Calculated properties

RPBE-D3//r²SCAN+rVV10 gives F₂(ads) on a-SiO₂, Si-CH₃ site density 4.1 /nm² (molecularly adsorbed at 0.69 per nm²) (remark: not checked against measurements; one small patch, and a learned potential made the glass; at best metastable, as a reacted form is lower in r2SCAN+rVV10) a binding energy to the surface (negative if bound) of -0.12 eV.